We ran PET-OMat-S (machine-learned potential) on zincblende CdTe and found that its shear modulus (Hill average) is 12.67 GPa, its Young's modulus (Hill average) is 33.85 GPa, its elastic constant C11 is 44.07 GPa, its elastic constant C12 is 29.29 GPa and its elastic constant C44 is 18.19 GPa. In the lab, CdTe (F-43m) shows a shear modulus of 14.2 GPa, a Young's modulus of 36.5 GPa, a C11 of 55.7 GPa (zincblende, 77 K), a C12 of 36.9 GPa (300 K) and a C44 of 19.94 GPa (zincblende, 298 K).